We ran r²SCAN+rVV10 on PtW7Se16 [P1, no. 1] and found that its calculated density is 9.01 g/cc, its energy relative to competing phases is 115 meV atom⁻¹ and its atomization energy per atom is 4.98 eV atom⁻¹.

We ran r²SCAN+rVV10 on Mn4FeGa [Immm] and found that its calculated density is 7.30 g/cc, its energy relative to competing phases is 40 meV atom⁻¹, its atomization energy per atom is 3.72 eV atom⁻¹ and its N(EF) is 0.54 per eV per atom.

When ZrAuGa [P-6m2] is calculated with r2SCAN meta-GGA, the calculated density is 10.70 g/cc, the energy relative to competing phases is -38 meV atom⁻¹, the atomization energy per atom is 4.66 eV atom⁻¹ and the N(EF) is 0.30 per eV per atom.

When BiSb2Te3 [P-3m1, no. 164] is calculated with r²SCAN+rVV10, the calculated density is 6.92 g/cc, the energy relative to competing phases is 7 meV atom⁻¹, the atomization energy per atom is 2.74 eV atom⁻¹ and the N(EF) is 0.02 per eV per atom.

We ran r2SCAN meta-GGA on NaSnF5 [C2/c] and found that its calculated density is 3.65 g/cc and its atomization energy per atom is 4.07 eV atom⁻¹.

We ran r2SCAN meta-GGA on Nb6GaC4 [Cmcm, no. 63] and found that its calculated density is 7.85 g/cc, its energy relative to competing phases is 19 meV atom⁻¹, its atomization energy per atom is 7.18 eV atom⁻¹ and its N(EF) is 0.35 per eV per atom.

In the lab, Mg3BN3 (P63/mmc) shows a density of 2.39 g/cm³ (hexagonal, Mg3BN3(I), low-pressure phase). We ran DFT (PBEsol) on Mg3BN3 [P6_3/mmc, no. 194] and found that its calculated density is 2.40 g/cc and its energy relative to competing phases is 59 meV atom⁻¹.

We ran r²SCAN+rVV10 on Hg4TeSe3 [I-42m] and found that its calculated density is 7.98 g/cc, its energy relative to competing phases is 24 meV atom⁻¹, its atomization energy per atom is 1.90 eV atom⁻¹ and its N(EF) is 0.01 per eV per atom.